Calculated properties

wurtzite gallium nitride in P63mc, No. 186, (Sc(Ga)–Mn(Ga)) defect complex, charge -1, spin 5/2, about Cs symmetry, nucleus: Mn with 4 N at 2.06 to 2.08 Å, part of the defect and with the most spin; DD-PBE0 on HSE06 geometries (remark: transition-metal guests' couplings missed their lab check; the orbital term is left out, and may be large); isotropic hyperfine constant a of ⁵⁵Mn -103 MHz; ⁵⁵Mn dipolar HFC constant (A∥ − A_iso)/2 -0.42 MHz
hexagonal lanthana, point defect Mn(La), charge -1, spin 5/2, about C3v symmetry, nucleus: Mn with 4 O at 2.08 to 2.15 Å, part of the defect and with the most spin; PBEsol on HSE06 geometries (remark: transition-metal guests' couplings missed their lab check; the orbital term is left out, and may be large); isotropic hyperfine constant a of ⁵⁵Mn -82.8 MHz; ⁵⁵Mn dipolar HFC constant (A∥ − A_iso)/2 -0.84 MHz